| crystal | space group | case | functional | surface energy [J m⁻²] |
|---|---|---|---|---|
| monoclinic Fe-Ni compound Fe3Ni4(001) | C2/m | 17.4 Å thick film | GGA-PBE | 2.11 |